DFT results

- Hg2 Se2 Te5 Zn5 (P1), substitutional Ga on the Hg site (next to 4 Te), 1 out of 4: PBEsol substitution energy E_sub 0.32 eV
- WZ InP, substitutional Hg on the In site, 1 out of 24: r2SCAN (remark: doubtful) substitution energy E_sub 1.80 eV
- YScO3 (R3), La substituting for Sc (site 2 of 2), 1 in 8: r²SCAN+rVV10 substitution energy E_sub 0.09 eV
- Sc5Si3 (P63/mcm), Y substituting for Sc (15-fold site), 1 in 30: PET-OMAD-S (machine-learned potential) substitution energy E_sub 0.17 eV
- La9In3O2 (P-3m1), Sn substituting for In (site 2 of 2), 1 in 6: PET-OMAD-S (machine-learned potential) substitution energy E_sub -0.82 eV
- Li7AuN2 (lithium gold nitride) (Cmmm), substitutional Si on the N site, 1 out of 12: optB86b-vdW (remark: doubtful: it includes the strain energy of another functional's geometry) substitution energy E_sub 2.38 eV
- Rb3KAg2Sb2 (rubidium potassium silver antimonide) (Pm), substitutional Te on the Sb site (site 2 of 2), 1 out of 8: PBEsol (remark: doubtful) substitution energy E_sub -0.24 eV
- Zn4HfSnO8 (zinc hafnium tin oxide) (P2/m), substitutional S on the O site (next to 2 Sn and 2 Zn), 1 out of 16: PBEsol substitution energy E_sub 2.73 eV
- Lu2 O7 Si2 (C2/m), substitutional Ni on the Si site, 1 out of 6: GAM (remark: doubtful: it includes the strain energy of another functional's geometry) substitution energy E_sub 9.04 eV
- Y4As3Te (Pmmm), I substituting for Te, 1 in 4: MS0 (remark: doubtful: it includes the strain energy of another functional's geometry) substitution energy E_sub 1.27 eV
- MgZr3N4 (I4/mmm), P substituting for N (next to 2 Mg and 4 Zr), 1 in 20: LDA (remark: doubtful: it includes the strain energy of another functional's geometry) substitution energy E_sub 3.76 eV
- Hf1 Se6 Te2 Zr3 (P3m1), substitutional P on the Se site (site 2 of 6), 1 out of 18: HSE06+D3(BJ) (remark: doubtful: it includes the strain energy of another functional's geometry) substitution energy E_sub 1.68 eV